Computed values

YIrGa (Pnma)
functional: PBEsol
DOS near E_F (about ±0.4 eV): 0.576 states/eV per atom

TaSi7C8 (R3m), nitrogen incorporated on the carbon sublattice (site 7 of 8), 12.5% N doping
functional: BEEF-vdW
DOS near E_F (about ±0.4 eV): 0.113 states/eV per atom

TaNb2Mo5 (I4/mmm), Zr substituting for Nb, 1 in 8
functional: HSE06
DOS near E_F (about ±0.4 eV): 0.502 states/eV per atom

SnZnGe2O6 (R3), neutral fluorine at an interstitial site, 40-site supercell
functional: r2SCAN
DOS near E_F (about ±0.4 eV): 0.042 states/eV per atom

ZrPd2P2 (P-3m1)
functional: r2SCAN
DOS near E_F (about ±0.4 eV): 0.540 states/eV per atom

Ta3MoS6Se2 (Imm2)
functional: OFR2
DOS near E_F (about ±0.4 eV): 0.528 states/eV per atom

La3IrIn3Sn2 (P31m)
functional: HISS
DOS near E_F (about ±0.4 eV): 0.245 states/eV per atom

Nb5WC2N4 (P3m1), boron incorporated on the nitrogen sublattice (site 4 of 4), 1 out of 16
functional: HSE06
DOS near E_F (about ±0.4 eV): 0.276 states/eV per atom

TaPd6Al (P4/mmm)
functional: HSE06
DOS near E_F (about ±0.4 eV): 0.145 states/eV per atom

MgCo6P4 (P-6m2), carbon incorporated on the phosphorus sublattice (9-fold site), 1 out of 12
functional: HSE06
DOS near E_F (about ±0.4 eV): 0.285 states/eV per atom

Cu3Au-type MnNi3
functional: PBEsol+SOC
DOS near E_F (about ±0.4 eV): 1.180 states/eV per atom
largest atomic spin magnetic moment: 3.166 Bohr magnetons
magnitude of the largest atomic orbital magnetic moment: 0.024 Bohr magnetons
observed: ordered moment = 3.2 μB (for Mn, ordered alloy)

ordered Hf0.75Zr1.25Au2In (Amm2)
functional: PBEsol
DOS near E_F (about ±0.4 eV): 0.572 states/eV per atom
Voigt–Reuss–Hill shear modulus: 62.00 GPa
VRH-averaged elastic modulus E: 162.6 GPa
Γ-point frequency of the computational cell's topmost phonon branch: 205.4 cm⁻¹
ΔH_mix relative to Hf2Au2In (P42/mnm) and Zr2Au2In (P42/mnm): 0.977 meV per atom
Poisson's ratio from the Hill-averaged bulk and shear moduli: 0.311

Hf4AlC2Te (P-6m2)
functional: MGGAC
DOS near E_F (about ±0.4 eV): 0.245 states/eV per atom

Fe2Co8Ni5Pd (Cm)
functional: r2SCAN
DOS near E_F (about ±0.4 eV): 0.897 states/eV per atom
spin polarisation in the vicinity of the Fermi level: -68.74 %
largest atomic spin magnetic moment: 2.957 Bohr magnetons
ΔH_mix relative to FeCo4Pd3 (Pm) and FeCo4Ni3 (Pm): 7.209 meV per atom

Hf2Si (I4/mcm)
functional: LDA
DOS near E_F (about ±0.4 eV): 0.481 states/eV per atom

Sr3Ag2 (R-3), neutral Ag vacancy, 30-atom cell
functional: HSE06
DOS near E_F (about ±0.4 eV): 0.646 states/eV per atom